DFT results

- gaseous AlMe2F, name: fluorodimethylaluminium: binary-encounter-Bethe (BEB) theory on Hartree-Fock orbitals with an ωB97M-V threshold (remark: not checked against measurements) total ionisation cross section σ_ion for 12 eV electrons 0.230 Å², total ionisation cross section σ_ion for 15 eV electrons 0.795 Å², total ionisation cross section σ_ion for 20 eV electrons 2.94 Å², total ionisation cross section σ_ion for 30 eV electrons 6.09 Å², total ionisation cross section σ_ion for 50 eV electrons 8.74 Å², total ionisation cross section σ_ion for 70 eV electrons 9.36 Å²
- gaseous BH3(NMe3), name: trihydrido(trimethylamine)boron: binary-encounter-Bethe (BEB) theory on Hartree-Fock orbitals with an ωB97M-V threshold (remark: not checked against measurements) total ionisation cross section σ_ion for 12 eV electrons 0.554 Å², total ionisation cross section σ_ion for 15 eV electrons 1.68 Å², total ionisation cross section σ_ion for 20 eV electrons 4.51 Å², total ionisation cross section σ_ion for 30 eV electrons 9.00 Å², total ionisation cross section σ_ion for 50 eV electrons 12.7 Å², total ionisation cross section σ_ion for 70 eV electrons 13.5 Å²
- gaseous GeEtCl3, name: trichloro(ethyl)germane: binary-encounter-Bethe (BEB) theory on Hartree-Fock orbitals with an ωB97M-V threshold (remark: not checked against measurements) total ionisation cross section σ_ion for 12 eV electrons 0.112 Å², total ionisation cross section σ_ion for 15 eV electrons 1.49 Å², total ionisation cross section σ_ion for 20 eV electrons 5.53 Å², total ionisation cross section σ_ion for 30 eV electrons 11.3 Å², total ionisation cross section σ_ion for 50 eV electrons 16.0 Å², total ionisation cross section σ_ion for 70 eV electrons 16.9 Å²
- gaseous WO2Et2, name: diethyldioxotungsten: binary-encounter-Bethe (BEB) theory on Hartree-Fock orbitals with an ωB97M-V threshold (remark: not checked against measurements; Hartree-Fock's electronic state may differ from DFT's) total ionisation cross section σ_ion for 12 eV electrons 0.184 Å², total ionisation cross section σ_ion for 15 eV electrons 1.12 Å², total ionisation cross section σ_ion for 20 eV electrons 4.60 Å², total ionisation cross section σ_ion for 30 eV electrons 10.2 Å², total ionisation cross section σ_ion for 50 eV electrons 15.3 Å², total ionisation cross section σ_ion for 70 eV electrons 16.7 Å²
- gaseous Si2H6, name: disilane: binary-encounter-Bethe (BEB) theory on Hartree-Fock orbitals with an ωB97M-V threshold (remark: not checked against measurements) total ionisation cross section σ_ion for 12 eV electrons 0.236 Å², total ionisation cross section σ_ion for 15 eV electrons 1.40 Å², total ionisation cross section σ_ion for 20 eV electrons 3.76 Å², total ionisation cross section σ_ion for 30 eV electrons 6.91 Å², total ionisation cross section σ_ion for 50 eV electrons 8.78 Å², total ionisation cross section σ_ion for 70 eV electrons 8.81 Å²
- gaseous SbCl2(SH), name: dichloro(sulfanyl)antimony: binary-encounter-Bethe (BEB) theory on Hartree-Fock orbitals with an ωB97M-V threshold (remark: not checked against measurements) total ionisation cross section σ_ion for 12 eV electrons 0.505 Å², total ionisation cross section σ_ion for 15 eV electrons 2.30 Å², total ionisation cross section σ_ion for 20 eV electrons 5.89 Å², total ionisation cross section σ_ion for 30 eV electrons 10.4 Å², total ionisation cross section σ_ion for 50 eV electrons 13.6 Å², total ionisation cross section σ_ion for 70 eV electrons 14.0 Å²
- gaseous FeOCl2, name: dichlorooxoiron: binary-encounter-Bethe (BEB) theory on Hartree-Fock orbitals with an ωB97M-V threshold (remark: not checked against measurements; its ionization threshold is unsure; Hartree-Fock's electronic state may differ from DFT's) total ionisation cross section σ_ion for 12 eV electrons 0.0393 Å², total ionisation cross section σ_ion for 15 eV electrons 0.756 Å², total ionisation cross section σ_ion for 20 eV electrons 2.93 Å², total ionisation cross section σ_ion for 30 eV electrons 5.97 Å², total ionisation cross section σ_ion for 50 eV electrons 8.73 Å², total ionisation cross section σ_ion for 70 eV electrons 9.45 Å²
- gaseous InH3(CO), name: carbonyltrihydridoindium: binary-encounter-Bethe (BEB) theory on Hartree-Fock orbitals with an ωB97M-V threshold (remark: not checked against measurements) total ionisation cross section σ_ion for 12 eV electrons 0.556 Å², total ionisation cross section σ_ion for 15 eV electrons 1.54 Å², total ionisation cross section σ_ion for 20 eV electrons 3.11 Å², total ionisation cross section σ_ion for 30 eV electrons 5.41 Å², total ionisation cross section σ_ion for 50 eV electrons 7.44 Å², total ionisation cross section σ_ion for 70 eV electrons 7.93 Å²
- gaseous InMeBr2, name: dibromo(methyl)indium: binary-encounter-Bethe (BEB) theory on Hartree-Fock orbitals with an ωB97M-V threshold (remark: not checked against measurements) total ionisation cross section σ_ion for 12 eV electrons 0.569 Å², total ionisation cross section σ_ion for 15 eV electrons 2.78 Å², total ionisation cross section σ_ion for 20 eV electrons 6.39 Å², total ionisation cross section σ_ion for 30 eV electrons 10.7 Å², total ionisation cross section σ_ion for 50 eV electrons 13.9 Å², total ionisation cross section σ_ion for 70 eV electrons 14.4 Å²
- gaseous TaClBr4, name: tetrabromochlorotantalum: binary-encounter-Bethe (BEB) theory on Hartree-Fock orbitals with an ωB97M-V threshold (remark: not checked against measurements; Hartree-Fock's electronic state may differ from DFT's) total ionisation cross section σ_ion for 12 eV electrons 0.619 Å², total ionisation cross section σ_ion for 15 eV electrons 3.43 Å², total ionisation cross section σ_ion for 20 eV electrons 9.29 Å², total ionisation cross section σ_ion for 30 eV electrons 16.2 Å², total ionisation cross section σ_ion for 50 eV electrons 21.2 Å², total ionisation cross section σ_ion for 70 eV electrons 21.7 Å²
- gaseous InCl3(PH3), name: trichloro(phosphine)indium: binary-encounter-Bethe (BEB) theory on Hartree-Fock orbitals with an ωB97M-V threshold (remark: not checked against measurements) total ionisation cross section σ_ion for 12 eV electrons 0.122 Å², total ionisation cross section σ_ion for 15 eV electrons 2.26 Å², total ionisation cross section σ_ion for 20 eV electrons 6.39 Å², total ionisation cross section σ_ion for 30 eV electrons 11.8 Å², total ionisation cross section σ_ion for 50 eV electrons 16.2 Å², total ionisation cross section σ_ion for 70 eV electrons 17.0 Å²
- gaseous SiCl3(NH2), name: aminotrichlorosilane: binary-encounter-Bethe (BEB) theory on Hartree-Fock orbitals with an ωB97M-V threshold (remark: not checked against measurements) total ionisation cross section σ_ion for 12 eV electrons 0.132 Å², total ionisation cross section σ_ion for 15 eV electrons 1.31 Å², total ionisation cross section σ_ion for 20 eV electrons 4.50 Å², total ionisation cross section σ_ion for 30 eV electrons 9.12 Å², total ionisation cross section σ_ion for 50 eV electrons 13.0 Å², total ionisation cross section σ_ion for 70 eV electrons 13.8 Å²